Computed values

Within HSE06, a pair made of Al substituting for Hf and N substituting for O in baddeleyite-type HfO$_2$ (charge -1, spin 1/2, on the O site with 3 Hf at a mean 2.08 Å, about C1 symmetry, nucleus: Hf with 6 O at 2.04 to 2.27 Å and 1 N at 2.20 Å, 2.2 Å from the atom with the most spin) (remark: this charge is never the stable one; the isotropic part lacks core polarization) is found to have a ¹⁷⁷Hf isotropic hyperfine parameter a$_{iso}$ of -23.9 MHz and a ¹⁷⁷Hf anisotropic hyperfine parameter b (A∥ = a + 2b) of -0.73 MHz.